Computed values

Hf5Fe4Pd (space group P4/mmm), (110) facet, slab thickness = 8.7 Å | HSE12s | work function Φ 4.32 eV
Sc4C2F3 (space group P-3m1), sheet, 1 layer | rVV10 | work function Φ 4.01 eV
Hf2TaSn2Se10 (space group C2/m), sheet, 2 layers | r²SCAN (remark: doubtful: the cells may differ in a second way, such as a distortion that only some of them made, so their differences needn't come from the stated change) | work function Φ 5.53 eV
Pt4Ni4Ga, (100) film, about 8 Å thick (on the ordered crystal's own axes), with Co for the outermost Ni | LDA | work function Φ 4.84 eV
Ti2Nb, (001) film, about 13 Å thick | HSE | work function Φ 3.37 eV
Ti2Ta2Zn (space group Fmmm), (100) facet, slab thickness = 3.5 Å | HSE | work function Φ 4.15 eV
MgYAu2 (space group P63/mmc), (10-10) facet, slab thickness = 12.0 Å | r²SCAN | work function Φ 3.61 eV
Mg5Rh6Te (space group Cmmm), (010) facet, slab thickness = 19.7 Å | GGA-PBEsol | work function Φ 4.25 eV
V5Al (space group Cmmm), (100) surface, 6.4 Å film | r²SCAN | work function Φ 5.05 eV
WTiO4 (space group P21212), (100) surface, 7.0 Å film | LDA | work function Φ 5.53 eV
YPt2Sn, (10-10) slab, ≈12 Å thick, Pt → Ni substitution at the outermost Pt sites | GGA-PBEsol | work function Φ 3.52 eV
Y3RhGa3Sn2 (space group P-62m), (10-10) facet, slab thickness = 12.4 Å | GGA-PBEsol | work function Φ 3.44 eV
Mg2Ag3In (space group P-3m1), (10-10) facet, slab thickness = 12.2 Å | vdW-DF-cx | work function Φ 3.47 eV
AuGa (space group Pnma), (110) facet, slab thickness = 6.2 Å | r²SCAN | work function Φ 4.46 eV
Ru2Pt3 (space group R-3m), (10-11) facet, slab thickness = 4.7 Å | optB88-vdW | work function Φ 5.48 eV
Ni2AuCu (space group I-4m2), (100) surface, 3.7 Å film | GGA-PBEsol | work function Φ 5.11 eV
TiMo2Al2 (space group P4/mbm), (100) facet, slab thickness = 6.7 Å | TM | work function Φ 4.30 eV
RuNiSi (space group Pnma), (100) facet, slab thickness = 8.2 Å | HSE | work function Φ 4.31 eV
WTiSi2C4 (space group P3m1), (11-20) facet, slab thickness = 7.9 Å | rev-vdW-DF2 | work function Φ 4.49 eV
MgRu2Sn2 (space group P4/mbm), (100) facet, slab thickness = 3.7 Å | TM | work function Φ 4.40 eV
Mg4Au3Cu (space group R-3m), (11-20) facet, slab thickness = 4.6 Å | HSE | work function Φ 3.70 eV
YGeS (space group P4/nmm), (101) surface, 13.7 Å film | HSE (remark: doubtful) | work function Φ 4.21 eV
LaY2Sc2, (101) slab, slab thickness of about 12 Å, indexed in the ordered cell, Sc atoms nearest the surface replaced with Hf | GGA-PBEsol | work function Φ 3.09 eV
ZrIr2Zn (space group Fm-3m), (110) facet, slab thickness = 4.4 Å | r²SCAN+SOC | work function Φ 4.17 eV
CaCuZnAl (space group R3m), (11-20) surface, 8.5 Å film | MS-PBEl | work function Φ 3.85 eV
HfTi2Si2 (space group P4/mbm), (100) facet, slab thickness = 10.3 Å | HSE12s | work function Φ 3.93 eV
Nb5Se4 (space group I4/m), (110) facet, slab thickness = 7.0 Å | HSE03 | work function Φ 3.60 eV
orthorhombic YFeO3, (100) facet, slab thickness = 8.3 Å | r²SCAN (remark: doubtful) | work function Φ 4.28 eV
Rh5Zn4Si (space group P4/mmm), (110) facet, slab thickness = 4.2 Å | r²SCAN+SOC | work function Φ 4.81 eV
Ta4GaB (space group P4/mcc), (110) facet, slab thickness = 8.5 Å | r²SCAN | work function Φ 4.04 eV
BaNiGe (space group P4/nmm), (100) surface, 10.3 Å film | GGA-PBEsol | work function Φ 2.72 eV
Sc3Au2Ga4 (space group C2/m), (001) facet, slab thickness = 21.9 Å | HSE | work function Φ 4.12 eV